1. MgYRh2Si2 (P-3m1): DFT-PBEsol lowest optical phonon at the zone centre (negative if imaginary) 131.9 cm⁻¹